crystal & symmetry & case & theory & result \\
\hline
rhombohedral potassium tantalum nitride (KTaN2) & R-3m, No. 166 & - & r²SCAN+rVV10 & volume 13.5 Å³ per atom \\
trigonal potassium barium lead fluoride (KBaPbF5) & P3m1, No. 156 & - & r²SCAN+U & bulk modulus 37 GPa \\
CrSiF6 & P-1 & - & r²SCAN+U+rVV10 & volume 11.3 Å³ per atom \\
tetragonal zirconium nitride (Zr2N) & I4_1/amd, No. 141 & (100) face & r²SCAN+rVV10 & surface energy 2.03 J/m² \\
tetragonal Sc4Zr2Cu8Be12Zn3 & I4/mmm, No. 139 & (112) face & r2SCAN & surface energy 2.01 J/m² \\
hexagonal BiAl2O3F3 & P6_3cm, No. 185 & - & HSE06 & calculated band gap 6.22 eV \\
orthorhombic thallium chloride (TlCl3) & Pnnm, No. 58 & - & HSE06 & calculated band gap 2.44 eV \\
monoclinic europium iridium carbide (Eu3IrC4) & C2/m, No. 12 & (111) face & r²SCAN+rVV10 & surface energy 0.89 J/m² \\